{"formula": "nickel dioxide (NiO2)", "sg": "No. 63", "xc": "DFT (PBE)", "remark": "doubtful: it includes the strain energy of another functional's geometry", "formation energy [eV per atom]": -0.5}
{"formula": "Sc4AlN5", "sg": "No. 166", "xc": "DFT (PBE)", "remark": "doubtful: it includes the strain energy of another functional's geometry", "formation energy [eV per atom]": -1.8}
{"formula": "Al2TaNbO8", "sg": "No. 8", "xc": "DFT (PBEsol)", "formation energy [eV per atom]": -3.0}
{"formula": "InGaSeTe", "sg": "P-6m2", "xc": "DFT (LDA)", "remark": "doubtful: it includes the strain energy of another functional's geometry", "formation energy [eV per atom]": -0.4}
{"formula": "tungsten digermanide (WGe2)", "sg": "No. 139", "xc": "DFT (PBE)", "formation energy [eV per atom]": 0.1}
{"formula": "boron phosphide (BP)", "sg": "No. 225", "xc": "DFT (PBEsol)", "formation energy [eV per atom]": 0.5, "observed": "BP (cubic, F-43m): formation enthalpy -27.6 kcal/mol (298 K)"}
{"formula": "In2PSb", "sg": "No. 115", "xc": "DFT (PBEsol)", "formation energy [eV per atom]": -0.1}
{"formula": "In5PAsSb3", "sg": "No. 160", "xc": "PBE+D3(BJ)", "formation energy [eV per atom]": -0.1}
{"formula": "CoCuGe2", "sg": "No. 31", "xc": "DFT (PBE)", "formation energy [eV per atom]": 0.0}
{"formula": "La2RhCuSb4", "sg": "No. 115", "xc": "PET-OMat-S (machine-learned potential)", "formation energy [eV per atom]": -0.8}
{"formula": "SrCoCO2", "sg": "No. 123", "xc": "DFT (PBE)", "formation energy [eV per atom]": -0.7}
{"formula": "KV6O15F", "sg": "No. 38", "xc": "PBE+U", "formation energy [eV per atom]": -2.2}
{"formula": "AgTlGe2O6", "sg": "No. 148", "xc": "DFT (PBEsol)", "formation energy [eV per atom]": -1.1}
{"formula": "Zn4Te3S", "sg": "No. 8", "case": "P1-ordered, unlike-pair fraction 46%", "xc": "PW91", "formation energy [eV per atom]": -0.5}
{"formula": "Pb2HfSnO6", "sg": "Amm2", "xc": "DFT (PBEsol)", "formation energy [eV per atom]": -2.1}
{"formula": "Ge2OF5", "sg": "No. 12", "xc": "DFT (PBEsol)", "formation energy [eV per atom]": -2.2}
{"formula": "PrNi9In2", "sg": "No. 127", "xc": "DFT (PBE)", "formation energy [eV per atom]": -0.2}
{"formula": "Ta5VC6", "sg": "No. 47", "xc": "DFT (PBE)", "formation energy [eV per atom]": -0.6}
{"formula": "CdZn3S4", "sg": "No. 215", "xc": "MACE-MPA-0+D3(BJ) (machine-learned potential)", "formation energy [eV per atom]": -0.8}
{"formula": "KYHf2O6", "sg": "No. 123", "xc": "DFT (PBE)", "formation energy [eV per atom]": -3.1}
{"formula": "α-sodium disulfide", "xc": "DFT (r2SCAN)", "remark": "doubtful: it includes the strain energy of another functional's geometry", "formation energy [eV per atom]": -1.0, "observed": "formation enthalpy -48.1 kcal/mol, or -1.04 eV/atom (298 K)"}
{"formula": "Mo2Se3Te", "sg": "Pmn21", "xc": "PET-OMat-S (machine-learned potential)", "remark": "doubtful: it includes the strain energy of another functional's geometry", "formation energy [eV per atom]": -0.5}
{"formula": "YScO3", "sg": "R32", "xc": "WC", "remark": "doubtful: it includes the strain energy of another functional's geometry", "formation energy [eV per atom]": -3.6}
{"formula": "Co5Rh", "sg": "No. 25", "xc": "DFT (PBE)", "formation energy [eV per atom]": 0.0}